crystal & symmetry & case & functional & remark & result \\
\hline
bare CoSi$_2$(111) slab whose topmost trilayer is Si–Co–Si & - & I atom (bonded to Hf, and to Co and Si of the surface; one of 2 alike) of intact adsorbed HfI4, coverage 0.91 per nm² & RPBE ΔSCF on r2SCAN+rVV10 geometries & its lab check passed, but had no case like this; at best metastable, as a reacted form is lower & core-level I 3d5/2 binding energy (from the Fermi level, calibrated to one measured line) 619.84 eV \\
reaction Si$_2$H$_6$* → SiH$_3$SiH$_2$* + H* on Si-terminated PtSi(011) (axes b < a < c) precovered with 6.3 Cl per nm² & - & 1.58 nm² cell & RPBE//rev-vdW-DF2 & - & energy of the transition state relative to the gas-phase reactant 1.48 eV \\
α-cristobalite SiO2(101) with 4.9 F per nm² & - & ligand transfer F* + TiBr4 → Br* + TiFBr3, which hands Br to a top Si atom (originally bonded to 3 O and 1 F), 1.63 nm² cell & rev-vdW-DF2//r2SCAN+rVV10 & not checked against measurements & adsorption energy before reaction (negative if bound) -0.30 eV; reaction energy (from the separated reactants to the separated products) 0.38 eV; reaction energy (from the separated reactants to the adsorbed products, before desorption) 0.01 eV; desorption energy of the gaseous product 0.37 eV \\
A-type La$_2$O$_3$ & - & Ge-O pair ($\mathrm{Ge_{La}}$–$\mathrm{O_{i}}$), charge 0, spin 1/2, about C1 symmetry, nucleus: La with 7 O at 2.36 to 2.72 Å, 2.49 Å from the atom with the most spin & DD-PBE0 on HSE06 geometries & this charge is never the stable one & net spin on the atom (in its Voronoi cell) 0.017 electrons \\
amorphous 3:1:2 indium-gallium-zinc oxide & - & O atom (neighbours Ga at 1.88 Å (which has 5 O), Zn at 2.07 Å (5 O), In at 2.08 Å (5 O), Zn at 2.27 Å (5 O); 3.16 Å from the defect) at an O vacancy (charge +2; the missing O was bonded to 3 In; nearest metals In at 2.5 Å, In at 2.6 Å, In at 3.0 Å, Zn at 3.2 Å and Zn at 3.4 Å), 1 eV broadening, energy scale calibrated to ZnO's measured peak & r2SCAN with a full core hole & not checked against measurements; a learned potential made the glass & peak cross-section of the O K-edge absorption (1st of 3 peaks) 1.16 Mb; peak cross-section of the O K-edge absorption (2nd of 3 peaks) 0.70 Mb; peak cross-section of the O K-edge absorption (3rd of 3 peaks) 0.51 Mb \\
MgO & Fm-3m & Li on Mg's site next to Sc on Mg's site, in its lowest form at each charge & HSE06 hybrid DFT & the supercell may bias an open shell's anisotropy; not checked against measurements & lowest principal value of the elastic dipole (positive if it expands the crystal) (charge +1, Fermi level at the valence band top) 3.6 eV; middle principal value of the elastic dipole (positive if it expands the crystal) (charge +1, Fermi level at the valence band top) 4.7 eV; highest principal value of the elastic dipole (positive if it expands the crystal) (charge +1, Fermi level at the valence band top) 5.8 eV \\
V at the coincidence interface of Cu(111) with Si-terminated 3C-SiC(111) & - & substituting for Cu 1.0 Å from the interface plane, one solute atom per 0.72 nm², matched at 13:9 surface cells, rotated by 13.9°, SiC strained by -1.4% and -1.4% & r2SCAN meta-GGA & not checked against measurements; an idealized interface, with no sites tried inside the SiC & segregation energy from a substitutional site in bulk Cu (negative if bound) -0.91 eV \\
oxygen-vacancy–fluorine complex near the interface of Al$_2$O$_3$-capped cation-terminated In$_{0.5}$Ga$_{0.5}$As(001) & - & 0.1 Å into the In0.5Ga0.5As from interface 1, the upper cation-terminated (001) face of In0.5Ga0.5As against Al2O3 & HSE06 hybrid DFT & one site in one model & net spin moment (charge state -1) 0.00 μB; length of the F atom's shortest bond, to Al (charge state -1) 1.730 Å; intrinsic atomic orbital (IAO) charge of the F atom (charge state -1) -0.55 e \\
a parallel bilayer of MgBr2 on GaSe sliding from AbbA BcA to AbbA CaB stacking & - & sites lettered from the bottom, anions in capitals, strained to a common lattice & HSE06-D3(BJ) on r2SCAN+rVV10 geometries & not checked against measurements & change in the electrostatic potential step (vacuum above minus below) 5.0 mV; switchable 2D polarization (half the magnitude of the change in the vertical dipole per area) 0.022 pC/m \\
Ru & P6$_3$/mmc & random substitution of ruthenium by tin, 3.1 per 100 lattice sites & DFT (PBEsol) & - & root-mean-square displacement of the atoms from their lattice sites 0.05 Å; largest principal strain against the perfect crystal at equal volume (in any cell, uncertain by up to 2 points) 0.3 % \\
Si–O bond cleavage by H$_3$PO$_4$ in the low-k organosilicate cluster model Si(CH$_3$)(OH)$_2$-OSiH$_3$ in aqueous solution & - & 6 further explicit waters, etchant at 1 mol/L, associative path & LC-ωPBE-D3(BJ)/SMD//B3LYP-D4 & this method missed its lab check; a structure keeps a stray imaginary mode & Gibbs energy of the intermediate relative to the separated reactants (adduct, 25 °C) 68.0 kJ/mol \\
elementary step Ti(CH$_3$CH(CH$_3$)O)4(ads) → Ti(CH$_3$CH(CH$_3$)O)3(ads) + CH$_3$CH(CH$_3$)O(ads) on the Si/Ti termination of Ti$_5$Si$_3$(0001) & - & - & r2SCAN+rVV10//rev-vdW-DF2 & the same calculation in rev-vdW-DF2 missed its lab check; run without spin, with rev-vdW-DF2's change with spin added; the program warned about an electronic state & activation barrier from the adsorbed reactant 0.45 eV; energy of the transition state relative to the gas-phase reactant -3.64 eV \\
a-InGaO (In:Ga = 1:5) & - & H atom (neighbours In at 1.80 Å (which has 4 O), In at 2.33 Å (5 O); nearest O at 2.49 and 2.53 Å) at an O vacancy holding one H (charge 0; as H on metal; the missing O was bonded to 1 In and 2 Ga; nearest metals Ga at 1.7 Å, In at 1.9 Å, Ga at 2.3 Å, Ga at 3.3 Å and In at 3.4 Å) & r2SCAN meta-GGA & not checked against measurements; a learned potential made the glass; this form is never the stable one in HSE06 & isotropic ¹H hyperfine coupling 285 MHz; principal ¹H hyperfine value (smallest in size) 282 MHz; principal ¹H hyperfine value (middle in size) 283 MHz; principal ¹H hyperfine value (largest in size) 289 MHz \\
amorphous 2:1:3 indium-gallium-zinc oxide & - & O atom (neighbours Ga at 1.84 Å (which has 4 O), Zn at 2.00 Å (5 O), Zn at 2.05 Å (4 O), Ga at 2.14 Å (5 O)), defect-free, quenched sample 7 & r2SCAN ΔSCF & not checked against measurements; a learned potential made the glass & core-level O 1s binding-energy shift (relative to its element's mean in the defect-free film) -0.44 eV \\
Ru-Al compound RuAl & Pm-3m & Sc diffusing by the vacancy mechanism, on Al's site, paired with a vacancy of Al & optB86b-vdW on r2SCAN geometries & the same calculation in r2SCAN missed its lab check; a structure wasn't relaxed in its final electronic state; an upper bound; the vacancy wasn't relaxed in its final electronic state & activation energy of diffusion at a fixed vacancy concentration 2.99 eV \\
hydroxyl-covered m-HfO$_2$(-111) with terminal OH at 2.3/nm², bridging OH at 2.3/nm² and H$_2$O at 2.3/nm² & - & N atom (in C8H24N4Ta; bonded to 2 C and Ta; one of 3 alike) of the adsorbed product of the step O-H* + Ta(NMe2)5 → O-Ta(NMe2)4* + HNMe2, coverage 0.76 per nm² & r2SCAN+rVV10 & the product may have lower forms & bond length N-C 1.46 Å; bond length N-Ta 2.02 Å; height above the adsorbate-free surface's top heavy atom 2.5 Å \\
cubic GaAs & - & B-Ga pair ($\mathrm{B_{Ga}}$–$\mathrm{Ga_{As}}$), charge +1, spin 1/2, about Cs symmetry, nucleus: Ga with 4 As at 2.45 to 2.47 Å, 6.24 Å from the atom with the most spin, mean of 2 alike & DD-PBE0 on HSE06 geometries & probably depends on the cell's size; the isotropic part lacks core polarization & isotropic ⁶⁹Ga hyperfine coupling a 14.0 MHz; axial ⁶⁹Ga hyperfine coupling b (A∥ = a + 2b) 6.11 MHz \\
Ge(110) with H termination away from the reaction site & - & reaction In(CH3)3(g) → In(CH3)2* + CH3* (dissociative adsorption) at two bonded surface atoms (bare Ge and bare Ge), 1.36 nm² cell & transition-state theory on r2SCAN+rVV10 & this method missed its lab check on barriers & log10 of the rate constant of crossing the barrier in s⁻¹ (from the adsorbed state, 300 °C) 11.3; log10 of the rate constant of crossing the barrier in s⁻¹ (from the adsorbed state, 400 °C) 11.4; log10 of the rate constant of crossing the barrier in s⁻¹ (from the adsorbed state, 500 °C) 11.5 \\
Zn segregant at the N-terminated Rh(111)/WC-type TaN(0001) coincidence interface & - & substituting on the most compressed Rh site, one solute atom per 1.00 nm², matched at 16:13 surface cells, rotated by 13.9°, TaN strained by 1.5% and 1.5% & r2SCAN meta-GGA & not checked against measurements; an idealized interface, with no sites tried inside the TaN & segregation energy from a substitutional site in bulk Rh (negative if bound) 0.16 eV \\
interstitial H near the interface of SiO2 on Si(001) (model 2) & - & 7.0 Å into the Si from interface 2, bonded to 2 Si at charge +1, bonded to 1 Si at charge -1 & HSE06 hybrid DFT & one site in one model; a metastable level; its depth differs with its charge; this method missed its lab check & transition level above valence band of Si (0/-1) 0.68 eV; transition level below conduction band of Si (0/-1) 0.45 eV; transition level above valence band of amorphous SiO2 (0/-1) 4.43 eV; transition level below conduction band of amorphous SiO2 (0/-1) 3.05 eV \\
gaseous CoCp(CO)(NMe3) & - & name: carbonyl(cyclopentadienyl)(trimethylamine)cobalt & B2GP-PLYP-D3(BJ)//ωB97X-D3(BJ) & not checked against measurements; a ground state's spin is unsure; spin-contaminated & vertical ionization energy 5.98 eV; adiabatic ionization energy 5.30 eV; adiabatic electron affinity (the anion is in loosely held pieces) 0.59 eV \\
hafnium boride (HfB$_2$) & P6/mmm & migration of the Mo interstitial & RPBE on r2SCAN geometries & not checked against measurements & energy of the true interstitial above the lowest form, where it takes a host atom's site 1.23 eV \\
4H-SiC & - & F-F pair ($\mathrm{F_{C}}$–$\mathrm{F_{i}}$), on the quasi-cubic site of C, net spin 0 μB at charge +2 and 1 μB at charge +1 & HSE06 hybrid DFT & from an extrapolated curve; such barriers missed their lab check, and real ones can be far lower & classical capture barrier from the configuration-coordinate curves (electron capture at charge +2) 0.82 eV \\
hexagonal GaN & - & Li-P pair ($\mathrm{Li_{Ga}}$–$\mathrm{P_{N}}$), charge -1, spin 1/2, about C3v symmetry, nucleus: Ga with 4 N at 1.94 to 1.95 Å, 4.72 Å from the atom with the most spin, mean of 6 alike & PBEsol on HSE06 geometries & - & quadrupole coupling eQVzz/h of ⁶⁹Ga 1.78 MHz; net spin on the atom (in its Voronoi cell) 0.001 electrons \\